- Cr₂FeCsO₈ (P3̄): r2SCAN+U average volume of cesium atoms by Bader partitioning 34.4 Å3, average volume of iron atoms by Bader partitioning 7.4 Å3, average volume of chromium atoms by Bader partitioning 7.4 Å3, average volume of oxygen atoms by Bader partitioning 16.8 Å3
- RuTa₅ (C2/m): DFT (r2SCAN) elastic stiffness C11 334 GPa, elastic stiffness C12 179 GPa, elastic stiffness C13 152 GPa, elastic stiffness C22 339 GPa, elastic stiffness C23 170 GPa, elastic stiffness C33 350 GPa
- InZnTi₆ (P4/mmm): DFT (r2SCAN) nearest-neighbour Ti–Ti distance 2.83 Å, Ti–Zn nearest-neighbor distance 2.83 Å, Ti–In nearest-neighbor distance 2.91 Å
- Ni₂Ac₂Br (R3̄m): r2SCAN+rVV10 interband ε2 at 0.5 eV 38, interband ε2 at 0.75 eV 17, interband ε2 at 1 eV 16, interband ε2 at 1.25 eV 21, interband ε2 at 1.5 eV 18, interband ε2 at 2 eV 11